Calculated properties

crystal	case	theory	remark	result
gaseous CF3CF=CH2	name: 2,3,3,3-tetrafluoropropene	binary-encounter-Bethe (BEB) theory on G0W0 levels//ωB97X-D3(BJ)	this method missed its lab check	peak electron-impact TICS 10.0 Å²
gaseous Zn(iPr)	name: isopropylzinc	binary-encounter-Bethe (BEB) theory on Hartree-Fock orbitals with an ωB97M-V threshold	this method missed its lab check	peak electron-impact TICS 11.6 Å²
gaseous LaCl2(NEt2)	name: dichloro(diethylamido)lanthanum	binary-encounter-Bethe (BEB) theory on G0W0 levels//ωB97X-D3(BJ)	not checked against measurements	peak electron-impact TICS 27.1 Å²; incident electron energy at maximum ionization cross section 70 eV
gaseous TaF5(NHMe2)	name: (dimethylamine)pentafluorotantalum	binary-encounter-Bethe (BEB) theory on G0W0 levels//ωB97X-D3(BJ)	not checked against measurements	peak electron-impact TICS 17.4 Å²; incident electron energy at maximum ionization cross section 100 eV
gaseous InMe2(SiH3)	name: dimethyl(silyl)indium	binary-encounter-Bethe (BEB) theory on Hartree-Fock orbitals with an ωB97M-V threshold	this method missed its lab check	peak electron-impact TICS 14.7 Å²
gaseous HfEt(NMe2)	name: (dimethylamido)(ethyl)hafnium	binary-encounter-Bethe (BEB) theory on G0W0 levels//ωB97X-D3(BJ)	not checked against measurements; the spin-orbit correction may lower a closed shell slightly too much	peak electron-impact TICS 21.6 Å²; incident electron energy at maximum ionization cross section 64 eV
gaseous Hf(NHMe)(NMe2)3	name: tris(dimethylamido)(methylamido)hafnium	binary-encounter-Bethe (BEB) theory on Hartree-Fock orbitals with an ωB97M-V threshold	not checked against measurements	peak electron-impact TICS 32.8 Å²; incident electron energy at maximum ionization cross section 76 eV
gaseous SnEt2Cl	name: chlorodiethyltin	binary-encounter-Bethe (BEB) theory on Hartree-Fock orbitals with an ωB97M-V threshold	this method missed its lab check	peak electron-impact TICS 18.3 Å²